First-principles data

formula & space group & system & method & E$_{vac}$ − E$_{F}$ [eV] \\
\hline
Sr$_{2}$Au$_{2}$Sb & Immm & (100) surface, 11.4 Å film & r2SCAN+SOC & 3.08 \\